{"compound": "Y5Pd4Pt", "space_group": "P4/mmm, tetragonal", "method": "r2SCAN", "PDOS(EF) of yttrium 4d orbitals per eV per atom of Y": 0.61, "PDOS(EF) of palladium 4d orbitals per eV per atom of Pd": 0.17, "PDOS(EF) of platinum 5d orbitals per eV per atom of Pt": 0.21}
{"compound": "BaPt5Au7", "space_group": "Imm2, orthorhombic", "method": "r2SCAN", "PDOS(EF) of barium 5d orbitals per eV per atom of Ba": 0.14, "PDOS(EF) of platinum 5d orbitals per eV per atom of Pt": 0.64, "PDOS(EF) of gold 5d orbitals per eV per atom of Au": 0.13}
{"compound": "NiPtCu6", "space_group": "P4/mmm", "method": "r2SCAN", "PDOS(EF) of nickel 3d orbitals per eV per atom of Ni": 0.75, "PDOS(EF) of platinum 5d orbitals per eV per atom of Pt": 0.29, "PDOS(EF) of copper 3d orbitals per eV per atom of Cu": 0.20}
{"compound": "Zr4SnN3", "space_group": "P6_3/mmc, hexagonal", "method": "r2SCAN", "PDOS(EF) of zirconium 4d orbitals per eV per atom of Zr": 0.54, "PDOS(EF) of tin 5s orbitals per eV per atom of Sn": 0.046, "PDOS(EF) of tin 5p orbitals per eV per atom of Sn": 0.26, "PDOS(EF) of nitrogen 2p orbitals per eV per atom of N": 0.10}
{"compound": "Sc2NiAu3", "space_group": "P4mm, tetragonal", "method": "r2SCAN", "PDOS(EF) of scandium 3d orbitals per eV per atom of Sc": 0.65, "PDOS(EF) of nickel 3d orbitals per eV per atom of Ni": 0.52, "PDOS(EF) of gold 5d orbitals per eV per atom of Au": 0.031}
{"compound": "MnPtAu6", "space_group": "C2/m", "method": "r2SCAN", "PDOS(EF) of manganese 3d orbitals per eV per atom of Mn": 0.27, "PDOS(EF) of platinum 5d orbitals per eV per atom of Pt": 0.39, "PDOS(EF) of gold 5d orbitals per eV per atom of Au": 0.096}
{"compound": "HgTaS2", "space_group": "R-3m, rhombohedral", "method": "r²SCAN+rVV10", "PDOS(EF) of mercury 5d orbitals per eV per atom of Hg": 0.004, "PDOS(EF) of tantalum 5d orbitals per eV per atom of Ta": 1.02, "PDOS(EF) of sulfur 3p orbitals per eV per atom of S": 0.19}
{"compound": "Mg7Ag2Zn2", "space_group": "Imm2, orthorhombic", "method": "r2SCAN", "PDOS(EF) of silver 4d orbitals per eV per atom of Ag": 0.023, "PDOS(EF) of zinc 3d orbitals per eV per atom of Zn": 0.004}